Calculated properties

compound & symmetry & case & method & remark & result \\
\hline
Ru2Al3 & I4/mmm & interstitial He (He_i) diffusion & r2SCAN & not checked against measurements; reaching this path from the most stable site may cost more & migration barrier for diffusion within the (001) plane (without zero-point energy) 0.45 eV; migration barrier for diffusion within the (001) plane (with zero-point energy) 0.42 eV \\
HfB2 & P6/mmm & interstitial F (F_i) diffusion & RPBE on rescaled r2SCAN geometries & not checked against measurements & migration barrier for diffusion within the (001) plane (without zero-point energy) 1.30 eV; migration barrier for diffusion within the (001) plane (with zero-point energy from r2SCAN) 1.26 eV \\